1. polar Pca2_1 Hf0.5Zr0.5O2(001) slab between the N faces of two TiN(111) electrodes shorted together, 8 cation planes thick, ordered alloy, rock-salt TiN strained to fit the film, abrupt single-domain model, polarization counted from cubic fluorite, with 1/2 H added for each outermost cation at its top interface, at the bottom electrode: PBEsol on r²SCAN+rVV10 geometries (remark: the same calculation in r2SCAN+rVV10 missed its lab check; an electrode reconstructed; includes any change in the interface's bonding) Φn(P away from electrode) − Φn(P toward electrode) -1.59 eV
2. Rh(111)/w-Ga0.67Sc0.33N(0001)/Rh(111) capacitor in short circuit, 8 cation monolayers, chemically ordered with zigzag rows of the minor cation, single-domain state, abrupt contacts to fcc Rh strained onto the film: PBEsol on r²SCAN+rVV10 geometries (remark: the same calculation in r2SCAN+rVV10 missed its lab check; includes any change in the interface's bonding) Φn(P away from electrode) − Φn(P toward electrode) -0.29 eV
3. short-circuited Pt/BaTiO3/Pt heterostructure (tetragonal P4mm film, all layers (001)-oriented), 17 cation planes thick, ending in BaO, fcc Pt strained to fit the film, abrupt single-domain model, with Sr in place of all the outermost cations at its top interface, at the bottom electrode: r²SCAN+rVV10 (remark: this method missed its lab check; includes any change in the interface's bonding) Φn(P away from electrode) − Φn(P toward electrode) -0.48 eV, effective screening length of the electrodes -0.060 Å
4. MFM capacitor at V = 0 (film: Pca21 Hf0.5Zr0.5O2 (001), both electrodes: Mo (110)), 8 cation planes thick, ordered alloy, bcc Mo strained to fit the film, abrupt single-domain model, polarization counted from cubic fluorite, with Al in place of the metal of the electrode's first plane at its top interface, at the top electrode: r²SCAN+rVV10 (remark: this method missed its lab check; an electrode reconstructed; includes any change in the interface's bonding) Φn(P away from electrode) − Φn(P toward electrode) 0.76 eV, effective screening length of the electrodes 0.068 Å
5. MFM capacitor at V = 0 (film: Pca21 HfO2 (001), both electrodes: Ru (0001)), hcp ruthenium constrained to the film's in-plane cell, film 8 cationic layers thick, one domain, sharp interfaces, polarization defined against the cubic fluorite parent: TASK on r²SCAN+rVV10 geometries (remark: the same calculation in r2SCAN+rVV10 missed its lab check; the electrode is strained by up to 6.4%; includes any change in the interface's bonding) Φn(P away from electrode) − Φn(P toward electrode) -0.56 eV
6. short-circuited Ir/o-Hf0.5Zr0.5O2/Ir heterostructure (polar Pca2_1 phase, all layers (111)-oriented), 6 cation planes thick, ordered alloy, fcc Ir strained to fit the film, abrupt single-domain model, polarization counted from cubic fluorite, with 1/2 H added for each outermost cation at its top interface, at the bottom electrode: LDA on r²SCAN+rVV10 geometries (remark: the same calculation in r2SCAN+rVV10 missed its lab check; includes any change in the interface's bonding) Φn(P away from electrode) − Φn(P toward electrode) -0.16 eV
7. a shorted capacitor of wurtzite Al0.67Sc0.33N (0001) between Ti-ended TiN(111) electrodes, 8 cation planes thick, ordered alloy with zigzag chains of the rarer cation, rock-salt TiN strained to fit the film, abrupt single-domain model, with Ta in place of the metal of the electrode's first plane at its top interface, at the top electrode: RPBE on r²SCAN+rVV10 geometries (remark: the same calculation in r2SCAN+rVV10 missed its lab check; the electrode is strained by up to 5.6%; an electrode reconstructed; includes any change in the interface's bonding) Φn(P away from electrode) − Φn(P toward electrode) -0.83 eV
8. a shorted capacitor of wurtzite Al0.67Sc0.33N (0001) between Mo(110) electrodes, 8 cation planes thick, ordered alloy with zigzag chains of the rarer cation, bcc Mo strained to fit the film, abrupt single-domain model, with 1 N removed and 1 O added for each outermost cation at its top interface, at the top electrode: RPBE on r²SCAN+rVV10 geometries (remark: the same calculation in r2SCAN+rVV10 missed its lab check; includes any change in the interface's bonding) Φn(P away from electrode) − Φn(P toward electrode) 0.10 eV
9. Pt(111)/w-Al0.67Sc0.33N(0001)/Pt(111) capacitor in short circuit, 8 cation planes thick, ordered alloy with zigzag chains of the rarer cation, fcc Pt strained to fit the film, single domain, with 1/3 O added for each outermost cation at its top interface, at the bottom electrode: spin-polarized r²SCAN+rVV10 on geometries relaxed without spin (remark: the same calculation in r2SCAN+rVV10 missed its lab check; an interface reacted; includes any change in the interface's bonding) Φn(P away from electrode) − Φn(P toward electrode) -0.57 eV
10. polar Pca2_1 HfO2(001) slab between the B faces of two TiB2(0001) electrodes shorted together, 8-cation-layer monodomain film, abrupt interfaces, AlB2-type TiB2 electrodes strained to match, cubic fluorite as the polarization reference: RPBE on r²SCAN+rVV10 geometries (remark: the same calculation in r2SCAN+rVV10 missed its lab check; includes any change in the interface's bonding) Φn(P away from electrode) − Φn(P toward electrode) -0.83 eV
11. a shorted capacitor of wurtzite AlN (0001) between Pt(111) electrodes, 8 cation planes thick, fcc Pt strained to fit the film, abrupt single-domain model, with 1/3 N added for each outermost cation at its top interface, at the top electrode: r²SCAN+rVV10 (remark: this method missed its lab check; an electrode reconstructed; includes any change in the interface's bonding) Φn(P away from electrode) − Φn(P toward electrode) -0.42 eV, effective screening length of the electrodes -0.014 Å
12. zero-bias junction of w-Zn0.67Mg0.33O(0001) with N-terminated ZrN(111) on both sides, 8-cation-layer film, minority cations ordered in zigzag chains, NaCl-type ZrN electrodes strained to the film's lattice, monodomain, sharp interfaces: PBEsol on r²SCAN+rVV10 geometries (remark: the same calculation in r2SCAN+rVV10 missed its lab check; an electrode reconstructed; a band edge is near the Fermi level in r2SCAN+rVV10, so carriers may spill into the film; includes any change in the interface's bonding) Φn(P away from electrode) − Φn(P toward electrode) 0.57 eV
13. a shorted capacitor of polar (Pca21) Hf0.5Zr0.5O2 (001) between O-ended RuO2(100) electrodes, 8 cation planes thick, ordered alloy, rutile RuO2 strained to fit the film, abrupt single-domain model, polarization counted from cubic fluorite, with 1/2 O removed and 1/2 F added for each outermost cation at its top interface, at the top electrode: spin-polarized r²SCAN+rVV10 on geometries relaxed without spin (remark: the same calculation in r2SCAN+rVV10 missed its lab check; an electrode reconstructed; sensitive to spin; includes any change in the interface's bonding) Φn(P away from electrode) − Φn(P toward electrode) 0.98 eV
14. MFM capacitor at V = 0 (film: Pca21 ZrO2 (001), both electrodes: W (110)), 8 cation planes thick, bcc W strained to fit the film, abrupt single-domain model, polarization counted from cubic fluorite, with 1/2 O removed and 1/2 N added for each outermost cation at its top interface, at the top electrode: RPBE on r²SCAN+rVV10 geometries (remark: the same calculation in r2SCAN+rVV10 missed its lab check; includes any change in the interface's bonding) Φn(P away from electrode) − Φn(P toward electrode) 0.09 eV
15. short-circuited CoSi2(001)/Hf0.5Zr0.5O2(001)/CoSi2(001) capacitor with a ferroelectric Pca2_1 film and Si-terminated electrodes, 8 cation planes thick, ordered alloy, fluorite-type CoSi2 strained to fit the film, abrupt single-domain model, polarization counted from cubic fluorite, with 1/2 H added for each outermost cation at its top interface, at the top electrode: PBEsol on r²SCAN+rVV10 geometries (remark: the same calculation in r2SCAN+rVV10 missed its lab check; the electrode is strained by up to 5.1%; includes any change in the interface's bonding) Φn(P away from electrode) − Φn(P toward electrode) 0.30 eV
16. Cr(111)/w-AlN(0001)/Cr(111) capacitor in short circuit, 8 cation monolayers, single-domain state, abrupt contacts to body-centred cubic Cr strained onto the film: PBEsol on r²SCAN+rVV10 geometries (remark: the same calculation in r2SCAN+rVV10 missed its lab check; an electrode reconstructed; includes any change in the interface's bonding) Φn(P away from electrode) − Φn(P toward electrode) -0.40 eV
17. short-circuited Rh/o-Hf0.5Zr0.5O2/Rh heterostructure (polar Pca2_1 phase, all layers (111)-oriented), 6 cation planes thick, ordered alloy, fcc Rh strained to fit the film, abrupt single-domain model, polarization counted from cubic fluorite, with 1/2 O removed and 1/2 F added for each outermost cation at its top interface, at the top electrode: r²SCAN+rVV10 (remark: this method missed its lab check; includes any change in the interface's bonding) Φn(P away from electrode) − Φn(P toward electrode) -0.24 eV, effective screening length of the electrodes -0.031 Å
18. MFM capacitor at V = 0 (film: Pca21 HfO2 (111), both electrodes: Re (0001)), hcp rhenium constrained to the film's in-plane cell, film 6 cationic layers thick, one domain, sharp interfaces, polarization defined against the cubic fluorite parent: PBEsol on r²SCAN+rVV10 geometries (remark: the same calculation in r2SCAN+rVV10 missed its lab check; includes any change in the interface's bonding) Φn(P away from electrode) − Φn(P toward electrode) -0.18 eV
19. short-circuited Al/PbTiO3/Al heterostructure (tetragonal P4mm film, all layers (001)-oriented), 16 cation planes thick, ending in TiO2 below and PbO above, fcc Al strained to fit the film, abrupt single-domain model, at the top electrode: LDA on r²SCAN+rVV10 geometries (remark: the same calculation in r2SCAN+rVV10 missed its lab check; carriers spilled into the film in r2SCAN+rVV10, so barriers and fields reflect a pinned band edge, not the interface; an electrode reconstructed; sensitive to the k-mesh; includes any change in the interface's bonding) Φn(P away from electrode) − Φn(P toward electrode) -0.03 eV
20. (0001)-oriented wurtzite-type Ga0.67Sc0.33N between Re(0001) electrodes at zero bias, 8 cation layers thick, ordered alloy with zigzag minority-cation chains, hcp Re strained to match the film, single domain: PBEsol on r²SCAN+rVV10 geometries (remark: the same calculation in r2SCAN+rVV10 missed its lab check; an interface reacted; includes any change in the interface's bonding) Φn(P away from electrode) − Φn(P toward electrode) -0.13 eV
21. a shorted capacitor of tetragonal (P4mm) PbTiO3 (001) between RuO2-ended SrRuO3(001) electrodes, 17 cation planes thick, ending in PbO, cubic perovskite SrRuO3 strained to fit the film, abrupt single-domain model, with Ca in place of all the outermost cations at its top interface, at the bottom electrode: PBEsol with a finer k-mesh on r²SCAN+rVV10 geometries (remark: the same calculation in r2SCAN+rVV10 missed its lab check; sensitive to spin; a band edge is near the Fermi level in r2SCAN+rVV10, so carriers may spill into the film; includes any change in the interface's bonding) Φn(P away from electrode) − Φn(P toward electrode) 1.02 eV
22. zero-bias junction of w-Ga0.67Sc0.33N(0001) with V-terminated VN(111) on both sides, 8 cation layers thick, ordered alloy with zigzag minority-cation chains, rock-salt VN strained to match the film, single domain: PBEsol on r²SCAN+rVV10 geometries (remark: the same calculation in r2SCAN+rVV10 missed its lab check; an interface reacted; rough, as the potential in the film isn't linear; includes any change in the interface's bonding) Φn(P away from electrode) − Φn(P toward electrode) -0.02 eV
23. zero-bias junction of w-AlN(0001) with Ti-terminated TiN(111) on both sides, 8 cation planes thick, rock-salt TiN strained to fit the film, abrupt single-domain model, with 1 N added for each outermost cation at its top interface, at the bottom electrode: LDA on r²SCAN+rVV10 geometries (remark: the same calculation in r2SCAN+rVV10 missed its lab check; an electrode reconstructed; includes any change in the interface's bonding) Φn(P away from electrode) − Φn(P toward electrode) -0.34 eV
24. Mo(111)/w-Al0.86B0.14N(0001)/Mo(111) capacitor in short circuit, 8 cation layers, cation-ordered alloy with the minority species in zigzag chains, body-centered cubic Mo strained into lattice match with the film, sharp-interface monodomain model: r²SCAN+rVV10 (remark: this method missed its lab check; includes any change in the interface's bonding) Φn(P away from electrode) − Φn(P toward electrode) 0.82 eV, effective screening length of the electrodes 0.027 Å
25. a shorted capacitor of polar (Pca21) Hf0.5Zr0.5O2 (001) between RuAl(110) electrodes, 10 cation planes thick, ordered alloy, CsCl-type RuAl strained to fit the film, abrupt single-domain model, polarization counted from cubic fluorite: TASK on r²SCAN+rVV10 geometries (remark: the same calculation in r2SCAN+rVV10 missed its lab check; includes any change in the interface's bonding) Φn(P away from electrode) − Φn(P toward electrode) -0.05 eV
26. W(110)/Al0.67Sc0.33N(0001)/Pt(111) capacitor, listed top to bottom, with wurtzite Al0.67Sc0.33N, short-circuited, 8 cation planes thick, ordered alloy with zigzag chains of the rarer cation, fcc Pt and bcc W strained to fit the film, abrupt single-domain model, at the top electrode: LDA on r²SCAN+rVV10 geometries (remark: the same calculation in r2SCAN+rVV10 missed its lab check; an electrode reconstructed; includes any change in the interface's bonding) Φn(P away from electrode) − Φn(P toward electrode) -0.35 eV
27. short-circuited Pt/o-Hf0.5Zr0.5O2/Pt heterostructure (polar Pca2_1 phase, all layers (111)-oriented), 6 cation planes thick, ordered alloy, fcc Pt strained to fit the film, abrupt single-domain model, polarization counted from cubic fluorite, with 1/2 O removed for each outermost cation at its top interface, at the top electrode: RPBE on r²SCAN+rVV10 geometries (remark: the same calculation in r2SCAN+rVV10 missed its lab check; an electrode reconstructed; includes any change in the interface's bonding) Φn(P away from electrode) − Φn(P toward electrode) -0.07 eV
28. a shorted capacitor of polar (Pca21) HfO2 (001) between Ta-ended TaN(111) electrodes, 8 cation planes thick, rock-salt TaN strained to fit the film, abrupt single-domain model, polarization counted from cubic fluorite: TASK on r²SCAN+rVV10 geometries (remark: the same calculation in r2SCAN+rVV10 missed its lab check; an electrode reconstructed; includes any change in the interface's bonding) Φn(P away from electrode) − Φn(P toward electrode) -0.92 eV
29. MFM capacitor at V = 0 (film: Pca21 Hf0.5Zr0.5O2 (001), both electrodes: W (110)), 8 cation planes thick, ordered alloy, bcc W strained to fit the film, abrupt single-domain model, polarization counted from cubic fluorite, with Nb in place of all the outermost cations and 1/2 O added for each outermost cation at its top interface, at the bottom electrode: TASK on r²SCAN+rVV10 geometries (remark: the same calculation in r2SCAN+rVV10 missed its lab check; includes any change in the interface's bonding) Φn(P away from electrode) − Φn(P toward electrode) -0.57 eV
30. short-circuited V/PbZr0.5Ti0.5O3/V heterostructure (tetragonal P4mm film, all layers (001)-oriented), 16 cation planes thick, ending in (Zr,Ti)O2 below and PbO above, ordered alloy, bcc V strained to fit the film, single domain, at the top electrode: LDA on r²SCAN+rVV10 geometries (remark: the same calculation in r2SCAN+rVV10 missed its lab check; the electrode is strained by up to 5.3%; a band edge is near the Fermi level in r2SCAN+rVV10, so carriers may spill into the film; an interface reacted; carriers spilled into the film in r2SCAN+rVV10, so barriers and fields reflect a pinned band edge, not the interface; includes any change in the interface's bonding) Φn(P away from electrode) − Φn(P toward electrode) 0.52 eV
31. capacitor stack at 0 V (film: wurtzite Al0.86Sc0.14N (0001), both electrodes: W-terminated WN (0001)), 8-cation-plane alloy film, zigzag-chain minority-cation order, NiAs-type WN strained to match, abrupt contacts, single-domain state: RPBE on r²SCAN+rVV10 geometries (remark: the same calculation in r2SCAN+rVV10 missed its lab check; includes any change in the interface's bonding) Φn(P away from electrode) − Φn(P toward electrode) -0.73 eV
32. capacitor stack at 0 V (film: wurtzite Zn0.67Mg0.33O (0001), both electrodes: Zr-terminated ZrB2 (0001)), 8 cation planes thick, ordered alloy with zigzag chains of the rarer cation, AlB2-type ZrB2 strained to fit the film, single domain: RPBE on r²SCAN+rVV10 geometries (remark: the same calculation in r2SCAN+rVV10 missed its lab check; an interface reacted; sensitive to the k-mesh; carriers spilled into the film in r2SCAN+rVV10, so barriers and fields reflect a pinned band edge, not the interface; includes any change in the interface's bonding) Φn(P away from electrode) − Φn(P toward electrode) -0.83 eV